Calculated properties

rhombohedral LaAlO3 (R-3c), Zn on Al's site, in its lowest form at each charge / HSE06 (remark: rough, as the host's stress is far from linear; the supercell may bias an open shell's anisotropy; it may have changed its form; not checked against measurements) / transition level above the valence band top at a hydrostatic volume change of -1.5% (0/-1): 0.511 eV
non-crystalline In-Ga oxide of metal composition In:Ga = 1:5, O atom (bonded to 1 In and 2 Ga; 2.32 Å from the defect) at an O vacancy holding one H (charge +1; as H on metal; the missing O was bonded to 3 Ga; nearest metals Ga at 1.7 Å, Ga at 2.1 Å, Ga at 2.2 Å, Ga at 3.4 Å and Ga at 3.6 Å) / r2SCAN (remark: not checked against measurements; a learned potential made the glass; the structure isn't a minimum in HSE06; without the cell's charged background, about 0.2 eV higher per unit of positive charge; with the core hole its sign may differ) / initial-state O 1s binding-energy shift (relative to its element's mean in the defect-free film): 0.08 eV / initial-state O 1s binding-energy shift (relative to the same atom without the defect): 0.50 eV
vacant O site near the boundary between non-crystalline La₂O₃ and non-crystalline HfO₂, d = 5.2 Å from interface 2 into a-HfO₂, local coordination 3 × Hf, E_F = E_V (a-La₂O₃), μ ref. O₂ molecule / HSE06 (remark: one site in one model; includes a wider rearrangement of the stack; not checked against measurements) / formation energy (charge +1): 2.83 eV
cubic Ag (silver) (Fm-3m), Nb–vacancy defect pair (NbAg–VAg), at the global minimum of its migration energy profile / RPBE (remark: a rival form or path lies close; the same calculation in PBEsol missed its lab check) / lowest principal value of the elastic dipole (positive if it expands the crystal): -1.6 eV / middle principal value of the elastic dipole (positive if it expands the crystal): -1.5 eV / highest principal value of the elastic dipole (positive if it expands the crystal): -1.5 eV
a C dangling bond (backed by three C) near the interface of SiO2 on diamond(111), 0.7 Å into the diamond from interface 1, total charge 0, reaction: C• + HF → C-F + H / HISS (remark: one path at one site in one model; not checked against measurements) / energy of the initial state relative to the neutral dangling bond alone and HF in the gas: -0.04 eV / energy of the transition state relative to the neutral dangling bond alone and HF in the gas: 3.38 eV / energy of the final state relative to the neutral dangling bond alone and HF in the gas: 2.10 eV / reaction energy from separated reactants to separated products: 2.00 eV
boron at the Σ7 (111) twist grain boundary in fcc Cu, 0.86 solute atoms/nm² / RPBE (remark: the same calculation in r2SCAN missed its lab check) / segregation energy from its most stable site in bulk Cu (negative if bound) (most stable site): -0.48 eV
alpha-quartz silica, Zr–Na defect pair (Zr_Si–Naᵢ), charge 0, spin 1/2, about C1 symmetry, nucleus: O with 1 Si at 1.59 Å, 1 Zr at 2.06 Å and 1 Na at 2.25 Å, 2.06 Å from the atom with the most spin / r²SCAN on HSE06 geometries (remark: this charge is never the stable one) / quadrupole coupling eQVzz/h of ¹⁷O: -2.68 MHz / net spin on the atom (in its Voronoi cell): 0.054 electrons
CH₃OH* → CH₂OH* + H* on Ru(0001) precovered with 2.0 CH₂CHCHCH₂/nm², A = 1.02 nm² / rev-vdW-DF2 / C-H distance in the transition state (breaking bond): 1.47 Å / magnitude of the transition state's imaginary frequency (rigid slab): 979 cm-1 / net Bader charge on the adsorbate in the transition state: -0.19 e / zero-point correction to the forward barrier: -0.16 eV
second transition state in the aqueous cleavage of the Si-O bond of Si(OH)3-OPO(OH)2 (a cluster model of phosphosilicate glass) by HF with H3PO4, 3 further explicit waters, etchant at 1 mol/L, its parts already together, associative path; at this point: Si-O breaks / ωB97M-V/SMD//B3LYP-D4 / Si-O Wiberg bond order (bond to the leaving group): 0.25 / intrinsic atomic orbital charge on the central Si: 1.95 e / intrinsic atomic orbital charge on the leaving O: -1.01 e
one Si atom on free-standing monolayer h-BN with a vacancy cluster of one N and its three nearest neighbours / r²SCAN+rVV10 (remark: not checked against measurements; roughly relaxed, and needn't be a minimum or a saddle) / energy relative to the free atom (held at the neck of the widest channel): -5.24 eV
orthorhombic NiSi (nickel monosilicide) (Pnma), Ir in solid solution, chemical potentials bounded by the elemental phases or spontaneous vacancy formation, competing compounds not considered / r2SCAN (remark: this method missed its lab check) / equilibrium activation energy of diffusion by Ni vacancies, from its most stable site (Ni-rich): 4.99 eV / equilibrium activation energy of diffusion by Ni vacancies, from its most stable site (Si-rich): 4.04 eV
V_Ge near the SiO₂/Si₀.₇₅Ge₀.₂₅(110) interface with Si₀.₇₅Ge₀.₂₅ coherently strained to Si, 2.8 Å into the Si₀.₇₅Ge₀.₂₅ from interface 1, site bonded to 4 Si / TASK (remark: one site in one model; a metastable level in HSE06; the defect moves or rebonds away from this site; a nearby site is lower; a lower state of another sort isn't counted; its rebonding leaves an atom further out short of a bond; not converged with the cell's size; the same calculation in HSE06 missed its lab check) / transition level above valence band of Si0.75Ge0.25 (-2/-3): 0.67 eV